SiO2/Si(111) stack (structure 2), mean line of the regular Si atoms inside the amorphous SiO2 in a stack by HSE06 ΔSCF (remark: one small model of the interface; the frozen core made Si's shifts 12% too large in test molecules; includes this model's interface dipole) → Si 2p chemical shift from the average binding energy in the bulk-like region of the elemental Si 4.01 eV
low-density amorphous InGaZnO4 (5.53 g/cm³), In atom (bonded to 6 O; 3.49 Å from the defect) at interstitial H (charge -1; as H on metal; nearest metals Zn at 1.6 Å, Ga at 2.0 Å, Zn at 3.0 Å, Zn at 3.1 Å and In at 3.2 Å) by LAK on r2SCAN geometries (remark: such values missed their lab check, which had only other elements; a learned potential made the glass; usually not the lowest form at this charge) → ¹¹⁵In quadrupole coupling C_Q (eQV_zz/h) 222 MHz
gas-phase reaction [SnCl2]2 → 2 SnCl2 by a collision-limit estimate on r2SCAN-D4//PBE0-D3(BJ) (remark: not checked against measurements) → common logarithm of an upper bound on the high-pressure-limit rate constant in s⁻¹ at 200 °C 6.2, common logarithm of an upper bound on the high-pressure-limit rate constant in s⁻¹ at 300 °C 8.3, common logarithm of an upper bound on the high-pressure-limit rate constant in s⁻¹ at 400 °C 9.8
gaseous CrOBr3, name: tribromooxochromium by ωB97M-V//ωB97X-D3(BJ) (remark: not checked against measurements; unsure, as CCSD(T) disagrees; the double hybrid and the other functionals disagree) → VIE 10.14 eV, vertical electron detachment energy of the anion 4.99 eV
gaseous NCl2Br, name: bromodichloroamine by ωB97M-V without VV10//ωB97X-D3(BJ) → μ 0.57 D, mean static electronic polarisability 9.47 Å³
gaseous Se(vinyl)2⁺, doublet, cation of: divinylselenium by ωB97X-D3(BJ) → net atomic charge of selenium in the Hirshfeld scheme 0.48 e, Hirshfeld charge on each vinyl ligand 0.26 e, Hirshfeld spin population ρ_spin(Se) 0.55, Hirshfeld spin population on each vinyl ligand 0.23
BBr + O⁻ channel of DEA to gaseous BOBr by PBE0-D3(BJ)//ωB97X-D3(BJ) (remark: not checked against measurements) → reaction threshold energy from thermochemistry at 0 K 6.96 eV
perovskite BaTiO3 with 1 N_O and 1 F_O substitutions in 8 formula units, lowest-energy configuration found, relaxed at zero stress, space group Cm, pseudocubic axes a ≤ b ≤ c, single domain, clamped, 0 K by r2SCAN+rVV10 with PBEsol's Born charges and ε∞ (remark: this method missed its lab check; seems to include a switch that may be irreversible; the cell is polar, so this may be a frozen ferroelectric's response) → relative permittivity εr in the b direction from the D–E chord between ±1 MV/cm 219, induced polarization along b at 1 MV/cm (stiffer sense) 6.79 μC/cm², stored energy density ∫E dP from 0 to 1 MV/cm along b, on the stiffer side of the P–E curve 2.95 J/cm³, induced polarisation along the b axis at 1 MV/cm (softer polarity) 31.87 μC/cm², Wst (1 MV/cm, E ∥ b, softer sense) 4.21 J/cm³
the gas-phase dissociative electron attachment e⁻ + α-terpinene → C9H13⁻ (SMILES C[CH]C1=CC=C(C)CC1) + CH3, parent molecule: 1-isopropyl-4-methyl-1,3-cyclohexadiene by CCSD(T)//ωB97X-D3(BJ) (remark: not checked against measurements) → reaction threshold energy from thermochemistry at 0 K 2.21 eV
GaAs (F-43m), primary knock-on arsenic atom, single 15.7 eV recoil along [0.17 -1 0.01] in a 144-atom cell at 0 K, 4-fold Ga coordination, launched 48° from the vector to a bonded neighbour, initial line of flight passing 1.6 Å from the Ga atom 4.4 Å ahead by r2SCAN molecular dynamics → displacement of the primary knock-on atom from its lattice site at 680.5 fs 4.48 Å
gaseous SiH4, 10 Pa diluted in 100 Pa N2 by unimolecular rate theory on ωB97M-V//PBE0-D3(BJ) (remark: this method missed its lab check on main-group rates) → log10 of the total unimolecular decomposition rate constant in s⁻¹ at 100 °C, one-step channels -20.8, log10 of the total unimolecular decomposition rate constant in s⁻¹ at 200 °C, one-step channels -13.9, log10 of the total unimolecular decomposition rate constant in s⁻¹ at 300 °C, one-step channels -9.4, log10 of the total unimolecular decomposition rate constant in s⁻¹ at 400 °C, one-step channels -6.3, temperature for a total one-step unimolecular decomposition rate of 0.01 s⁻¹ 620 °C
clean Si-Co-Si trilayer-terminated CoSi2(111), O atom (bonded to H and C, and to Si of the surface) of intact adsorbed CF3COOH, adsorbed at an areal density of 0.91/nm² by RPBE ΔSCF on r2SCAN+rVV10 geometries (remark: not checked against measurements; at best metastable, as a reacted form is lower) → oxygen 1s binding energy plus the work function of the adsorbate-free surface, relative to the 1s binding energy of oxygen bonded to hydrogen and carbon in CF3COOH vapor -2.55 eV
gaseous MoCl4(OiPr), name: tetrachloro(isopropoxo)molybdenum by r2SCAN-D4//ωB97X-D3(BJ) (remark: not checked against measurements) → VIE 8.28 eV, EA_vert 2.68 eV, EA (adiabatic) 3.30 eV, vertical electron detachment energy of the anion 3.47 eV
Si (Fd-3m), primary knock-on silicon atom, coordination 4 Si, 144-atom box, 0 K, recoil angle ≈3° to [111] and 3° to a PKA-to-neighbor bond vector, impact parameter b = 0.1 Å for Si 2.4 Å ahead by r2SCAN molecular dynamics → maximum PKA displacement at a recoil energy of 6.91 eV 0.74 Å, maximum PKA displacement at a recoil energy of 8.29 eV 0.80 Å, maximum PKA displacement at a recoil energy of 9.95 eV 0.85 Å, maximum PKA displacement at a recoil energy of 11.9 eV 1.34 Å, maximum PKA displacement at a recoil energy of 13.1 eV 0.93 Å, maximum PKA displacement at a recoil energy of 14.3 eV 0.96 Å
amorphous SiO2 with 4.1 OH per nm², reaction O-H* + Ru(EtCp)2 → O-Ru(EtCp)* + EtCpH (Ru(EtCp)2 = bis(ethylcyclopentadienyl)ruthenium) at a full inhibitor layer of CF3COOH (bound by CF3COOH + OH* → C2O2F3* + H2O; 3.4 per nm²), 1.45 nm² cell by HSE06-D3(BJ)//r2SCAN+rVV10 (remark: not checked against measurements; one patch of a glass that a learned potential made; the slab has a lower form) → ΔE_rxn (separated reactants → adsorbed products) 2.19 eV
V substituting for Mo in a free-standing 2H-MoS2 monolayer by r2SCAN+rVV10 (remark: not checked against measurements) → neutral formation energy with elemental references body-centred cubic vanadium and molybdenum 0.21 eV
a-InGaO (In:Ga = 1:1), In atom (bonded to 6 O; 3.30 Å from the defect) at an O vacancy holding two H (charge 0; as two H on metals; the missing O was bonded to 1 In and 2 Ga; nearest metals Ga at 1.8 Å, In at 2.1 Å, Ga at 2.9 Å, Ga at 3.0 Å and Ga at 3.3 Å) by LAK on r2SCAN geometries (remark: such values missed their lab check, which had only other elements; a learned potential made the glass; includes a lasting rearrangement of the glass) → ¹¹⁵In quadrupole coupling C_Q (eQV_zz/h) 275 MHz
a-InGaZnO (In:Ga:Zn = 2:2:1), O atom (bonded to 3 In and 1 Ga at 1.89 to 2.36 Å), undefected host, quenched structure no. 3 by LAK on r2SCAN geometries (remark: such values missed their lab check; a learned potential made the glass) → electric quadrupole coupling constant C_Q of the O-17 nucleus 4.31 MHz
gallium and fluorine co-doped monoclinic ZrO2 (P21/c) with cation-site and anion-site dopant fractions of 3.12% and 1.56% respectively, relaxed lattice parameters and positions (zero stress), one Zr31GaO63F SQS, no configurational averaging by r2SCAN (remark: not checked against measurements) → mean high-frequency relative permittivity 4.80
NiAl(110) (clean surface), surface Al atom (bonded to 6 Ni and 3 Al, and to S of the adsorbate; 0.1 Å above the adsorbate-free surface's top heavy atom) beside intact adsorbed COS, adsorbed at an areal density of 1.08/nm² by RPBE ΔSCF on r2SCAN+rVV10 geometries (remark: its lab check passed, but had no case like this; its calibration, in a metal, may not carry over; at best metastable, as a reacted form is lower) → Fermi-referenced Al 2p3/2 XPS binding energy calibrated to a single measured peak 72.72 eV
gas-phase reaction CoCp(chd) + H2 → CoH(chd) + CpH, chd: 1,3-cyclohexadiene by CCSD(T)//PBE0-D3(BJ) (remark: not checked against measurements; the saddle lies below the separated products; a large T1 diagnostic; the products need a change of spin; oxidative addition wasn't searched) → Δ‡H (one step, 298 K, from separated reactants) 206.4 kJ/mol
α-GeTe (R3m), Nb on Ge's site by DD-RSH-CAM (remark: a charge may not be stable; this method missed its lab check) → q_max (stable charge states) 1 e, minimum stable charge state 0.00 e
β-Si3N4(0001) surface with OH and NH densities of 6.0 and 6.0 nm⁻², respectively, reaction C4H12NOSi* + H* → C4H13NOSi at a full inhibitor layer of bis(dimethylamino)dimethylsilane (bound by SiMe2(NMe2)2 + H* → SiC4H12N* + C2H7N; 2.0 per nm²), slab cell with a surface area of 1.50 nm² by transition-state theory on rev-vdW-DF2//r2SCAN+rVV10 (remark: r2SCAN+rVV10 missed its lab check on layers' densities and losses; the products lie above the transition state; the slab has a lower form) → Arrhenius activation energy for the forward reaction (250 °C) 2.46 eV, common logarithm of the forward-reaction rate coefficient in s⁻¹ at 250 °C -12.5
the gas-phase dissociative electron attachment e⁻ + Nb(NtBu)F3 → Nb(NtBu)F2⁻ + F by PBE0-D3(BJ)//ωB97X-D3(BJ) (remark: not checked against measurements) → reaction threshold energy from thermochemistry at 0 K 4.98 eV